o-HfO$_2$ (space group #29), F–vacancy pair moving on the O sublattice, path: the lowest for long-range travel along one line, charge +3 / r²SCAN (remark: the pair may not be bound; a rival form or path lies close; not checked against measurements) / migration volume (positive if pressure raises the barrier) 1.4 Å³ / slope of the migration barrier with tensile biaxial strain in the (001) plane -15 meV/% / slope of the migration barrier with tensile strain under uniaxial stress along [100] 20 meV/%